DFT results

Within DFT-PBEsol, Ca2SnSe3 (P-3m1) is found to have a CBM effective mass of 0.22 m_e. Within DFT-HSE06, K2BaW2O8 (R-3m, rhombohedral) is found to have a cell volume per atom of 18 Å3/atom. Within DFT-PBEsol, Y2MnV3Al4C2 (Fmmm, orthorhombic) (remark: not the ground state) is found to have a lowest zone-center optical phonon frequency (negative if imaginary) of 95.72 cm-1. Al2PSb (R3m, rhombohedral) (P = 2 GPa) was studied in SevenNet-l3i5 (machine-learned potential), where its cell volume per atom equals 24 Å3/atom.